First-principles data

When interstitial H next to interstitial H in 4H-SiC (P63mc) (4H polytype, charge -1, spin 1/2, about C1 symmetry, nucleus: C with 4 Si at 1.86 to 1.90 Å and 1 H at 2.00 Å, 2.0 Å from the atom with the most spin) is calculated with HSE06 (remark: this charge is never the stable one), the isotropic ¹³C hyperfine coupling constant is 23.2 MHz, the ¹³C anisotropic hyperfine parameter b (A∥ = a + 2b) is 6.08 MHz, the Voronoi spin population of the atom is 0.056 electrons, the net s-electron spin within the atom's projector augmented-wave sphere is 0.004 electrons and the p-orbital spin population in the atom's PAW sphere is 0.028 electrons.
When the vacancy–vacancy complex (VC–VC) in diamond (carbon) (charge 0, spin 1, about C2 symmetry, nucleus: C with 4 C at 1.54 to 1.55 Å, 2.43 Å from the atom with the most spin, mean of 2 alike) is calculated with HSE06 (remark: the ground state is unsure; may be spin-contaminated), the isotropic ¹³C hyperfine coupling constant is 14.8 MHz, the ¹³C anisotropic hyperfine parameter b (A∥ = a + 2b) is 2.16 MHz, the Voronoi spin population of the atom is 0.033 electrons, the net s-electron spin within the atom's projector augmented-wave sphere is 0.005 electrons and the p-orbital spin population in the atom's PAW sphere is 0.021 electrons.